Simulation summary

PET-OMat-S (machine-learned potential) gives Cr$_{2}$TaNbC$_{4}$ (space group R$\bar{3}$m, #166) (ordered, space group R$\bar{3}$m, 20% unlike pairs) a ΔE$_{f}$ of -0.17 eV/atom.

DFT (LDA) gives Ti$_{4}$ReCo (space group Cmmm, #65) (remark: doubtful: it includes the strain energy of another functional's geometry) a ΔE$_{f}$ of -0.29 eV/atom.

DFT-r2SCAN gives Ba$_{2}$NiO$_{3}$F (space group P4/nmm, #129) a ΔE$_{f}$ of -2.53 eV/atom.

MS-PBEl predicts that Sc$_{4}$Bi$_{2}$PSe (space group P4/mmm, #123) has a ΔE$_{f}$ of -1.06 eV/atom.

DFT-r2SCAN gives orthorhombic SnPd a ΔE$_{f}$ of -0.51 eV/atom.

DFT-PBEsol gives Pd$_{3}$TeSe$_{5}$ (space group R3, #146) a ΔE$_{f}$ of -0.34 eV/atom.

BEEF-vdW gives RuIrNi$_{3}$Al$_{5}$ (space group P$\bar{1}$, #2) (ordered, space group P$\bar{1}$, 67% unlike pairs) (remark: doubtful: it includes the strain energy of another functional's geometry) a ΔE$_{f}$ of -0.55 eV/atom.

DFT-PBEsol gives CrPtAl (space group P6$_{3}$/mmc, #194) (remark: not the ground state) a ΔE$_{f}$ of -0.44 eV/atom.

DFT-PBEsol gives Cs$_{2}$TiF$_{2}$Br$_{4}$ (space group C2/m, #12) a ΔE$_{f}$ of -2.22 eV/atom.

DFT-HSE06 predicts that L21 CeAu2In (remark: doubtful: it includes the strain energy of another functional's geometry) has a ΔE$_{f}$ of -0.90 eV/atom.

vdW-DF3-opt1 predicts that Nb2WSi3C6 (space group P3m1) has a ΔE$_{f}$ of 0.03 eV/atom.

RPA@r2SCAN gives WRu$_{2}$Zn (space group Fm$\bar{3}$m, #225) a ΔE$_{f}$ of -0.14 eV/atom.

DFT-PBEsol predicts that KCoC$_{4}$O$_{4}$ (space group I$\bar{4}$, #82) has a ΔE$_{f}$ of -0.82 eV/atom.

DFT-r2SCAN predicts that Ir4Au5 (space group I4/mmm) has a ΔE$_{f}$ of 0.33 eV/atom.

mBEEF gives CaPbSn2Te4 (space group Imma) (Imma order with 62% unlike pairs) (remark: doubtful: it includes the strain energy of another functional's geometry) a ΔE$_{f}$ of -0.65 eV/atom.

DFT-PBEsol predicts that ZnGaNO (space group Pca2$_{1}$, #29) has a ΔE$_{f}$ of -1.06 eV/atom.

DFT-r2SCAN gives Ba$_{4}$Pd$_{2}$Au (space group R$\bar{3}$m, #166) a ΔE$_{f}$ of -0.56 eV/atom.

MS-B86bl gives WCrFe (space group Imma, #74) a ΔE$_{f}$ of 0.11 eV/atom.

DFT-PBEsol gives Fe$_{13}$Ir$_{3}$ (space group P4/mmm, #123) a ΔE$_{f}$ of 0.01 eV/atom.

DFT-PBEsol gives 3C-SiC (space group F-43m) a ΔE$_{f}$ of -0.27 eV/atom. Measurements on SiC (F-43m) find a formation enthalpy of -65.3 kJ/mol (cubic, beta, 298.15 K).

DFT-HSE06 gives LaGaO3 (space group Pm-3m) a ΔE$_{f}$ of -2.80 eV/atom.

DFT-r2SCAN gives BaSr$_{2}$MgTe$_{4}$ (space group P$\bar{1}$, #2) a ΔE$_{f}$ of -1.73 eV/atom.

DFT-PBEsol gives Ti6PtAl2 (space group P-62m) a ΔE$_{f}$ of -0.42 eV/atom.

DFT-r2SCAN gives Nb3Si5C8 (space group P3m1) a ΔE$_{f}$ of -0.05 eV/atom.

TM gives AgSn$_{2}$InTe$_{4}$ (space group Imma, #74) (ordered, space group Imma, 62% unlike pairs) (remark: doubtful: it includes the strain energy of another functional's geometry) a ΔE$_{f}$ of -0.20 eV/atom.

DFT-r2SCAN gives Zr$_{2}$TiZn$_{3}$ (space group P4/mmm, #123) a ΔE$_{f}$ of -0.29 eV/atom.

SCAN gives CaAlSbS (space group R3m, #160) (remark: doubtful: it includes the strain energy of another functional's geometry) a ΔE$_{f}$ of -1.12 eV/atom.

DFT-r2SCAN predicts that TiRuNiSi$_{3}$ (space group Pm, #6) has a ΔE$_{f}$ of -0.51 eV/atom.

vdW-DF3-opt2 gives zinc-blende MgS a ΔE$_{f}$ of -1.58 eV/atom. In the lab, MgS (Fm-3m) shows a formation enthalpy of -351.6 kJ/mol, or -1.822 eV/atom (298 K).

DFT-HSE06 gives NaMoTl$_{2}$F$_{6}$ (space group Fm$\bar{3}$m, #225) a ΔE$_{f}$ of -2.39 eV/atom.

TPSS gives cubic double perovskite WCoPb2O6 (remark: doubtful: it includes the strain energy of another functional's geometry) a ΔE$_{f}$ of -1.50 eV/atom.

SevenNet-l3i5 (machine-learned potential) gives Y$_{6}$In$_{3}$O$_{2}$ (space group I4/mmm, #139) a ΔE$_{f}$ of -1.31 eV/atom.